First-principles data

| formula | space group | case | functional | result |
|---|---|---|---|---|
| tetragonal Cu<sub>3</sub>MoTi<sub>4</sub> | P4/mmm | uniaxial strain ∥ [100]: -2.4% | PBEsol | magnetization M 0.2 μ_B/atom |
| tetragonal Sn<sub>2</sub>CuMgSb<sub>4</sub> | I-4 | - | PET-OMAD-S (machine-learned potential) | bulk modulus 44 GPa |